DFT results

Q: What does optB86b-vdW give for Ag3Pd (No. 58)?
A: The density of states N(E) averaged over approximately EF ± 0.2 eV is 0.352 states/eV per atom.

Task: estimate the DFT (LDA) result for Ni5Pt (No. 47).
Answer: density of states N(E) averaged over approximately EF ± 0.2 eV 1.736 states/eV per atom, spin polarization ratio near the Fermi energy -74.81 % and highest spin magnetic moment among all atomic sites 0.673 μ_B

Q: What does PBE+rVV10L give for the (010) facet of TiHf2CN2 (No. 44) (11.3-Å-thick slab)?
A: The density of states N(E) averaged over approximately EF ± 0.2 eV is 0.365 states/eV per atom.

Task: estimate the DFT (r2SCAN) result for the (11-20) facet of MoHfN2 (No. 187) (6.0-Å-thick slab).
Answer: density of states N(E) averaged over approximately EF ± 0.2 eV 0.842 states/eV per atom

Q: What does rev-vdW-DF2 give for a film with its surfaces parallel to the (010) planes of Sn8AuPd (~12 Å thick, indexed on the ordered crystal's axes)?
A: The density of states N(E) averaged over approximately EF ± 0.2 eV is 0.462 states/eV per atom.

Q: What does DFT (PBE) give for vacancy-ordered double perovskite Rb2WCl6 (Fm-3m)?
A: The density of states N(E) averaged over approximately EF ± 0.2 eV is 1.159 states/eV per atom.

Q: What does revPBE give for a (110) film of NiAl (about 8 Å thick, with Ti for the outermost Al)?
A: The density of states N(E) averaged over approximately EF ± 0.2 eV is 0.588 states/eV per atom.

Task: estimate the DFT (r2SCAN) result for Si5C (I-4m2).
Answer: density of states N(E) averaged over approximately EF ± 0.2 eV 0.039 states/eV per atom

Task: estimate the DFT (PBEsol) result for a film with its surfaces parallel to the (010) planes of Pt2GeSi (≈12-Å-thick layer with the outermost Ge substituted by Pb, indices in the ordered crystal's lattice basis).
Answer: density of states N(E) averaged over approximately EF ± 0.2 eV 0.398 states/eV per atom

Task: estimate the DFT (PBEsol) result for the (010) surface of VW2CN2 (Amm2) (8.5 Å film).
Answer: density of states N(E) averaged over approximately EF ± 0.2 eV 0.455 states/eV per atom

Q: What does PBEsol+D3(BJ) give for the (0001) facet of hcp sodium (9.3-Å-thick slab)?
A: The density of states N(E) averaged over approximately EF ± 0.2 eV is 0.474 states/eV per atom.

Task: estimate the DFT (PBEsol) result for Hg2STe (R3m).
Answer: density of states N(E) averaged over approximately EF ± 0.2 eV 0.069 states/eV per atom

Task: estimate the PBE+D3(BJ) result for a two-dimensional structure of 3R-tantalum carbosulfide (2 monolayers).
Answer: density of states N(E) averaged over approximately EF ± 0.2 eV 0.261 states/eV per atom

Q: What does DFT (r2SCAN) give for the (110) surface of PtCuAl4 (Cmme) (6.7 Å film)?
A: The density of states N(E) averaged over approximately EF ± 0.2 eV is 0.440 states/eV per atom.

Q: What does revPBE+D3(BJ) give for the (0001) surface of Cu3Ga (P63/mmc) (8.5 Å film)?
A: The density of states N(E) averaged over approximately EF ± 0.2 eV is 0.358 states/eV per atom.

Task: estimate the r²SCAN+SOC result for platinum (Pt).
Answer: density of states N(E) averaged over approximately EF ± 0.2 eV 1.568 states/eV per atom and avg. Fermi velocity vF 4.091 10⁵ m/s

Task: estimate the DFT (LDA) result for the (100) facet of InAl3 (No. 139) (10.5-Å-thick slab).
Answer: density of states N(E) averaged over approximately EF ± 0.2 eV 0.466 states/eV per atom

Task: estimate the DFT (PBE) result for the (0001) surface of WMo3 (R-3m) (3.7 Å film).
Answer: density of states N(E) averaged over approximately EF ± 0.2 eV 1.454 states/eV per atom

Task: estimate the DFT (PBE) result for the (11-20) facet of CdLi2SiGe2 (No. 160) (8.7-Å-thick slab) (remark: doubtful).
Answer: density of states N(E) averaged over approximately EF ± 0.2 eV 0.115 states/eV per atom

Task: estimate the DFT (LDA) result for Pd2LaSb2 (No. 129).
Answer: density of states N(E) averaged over approximately EF ± 0.2 eV 0.355 states/eV per atom

Q: What does DFT (PBEsol) give for the (110) surface of VTaC2 (P4/mmm) (4.3 Å film)?
A: The density of states N(E) averaged over approximately EF ± 0.2 eV is 0.485 states/eV per atom.

Task: estimate the DFT (r2SCAN) result for the (11-20) surface of SrMn2P2 (P-3m1) (7.5 Å film).
Answer: density of states N(E) averaged over approximately EF ± 0.2 eV 0.576 states/eV per atom, spin polarization ratio near the Fermi energy 7.39 % and highest spin magnetic moment among all atomic sites 3.343 μ_B

Task: estimate the DFT (PBE) result for the (101) surface of γ-TiAl (P4/mmm) (13.9 Å film).
Answer: density of states N(E) averaged over approximately EF ± 0.2 eV 1.114 states/eV per atom

Task: estimate the DFT (PBE) result for the (100) surface of Ti2GeSi3 (C2) (8.4 Å film).
Answer: density of states N(E) averaged over approximately EF ± 0.2 eV 0.463 states/eV per atom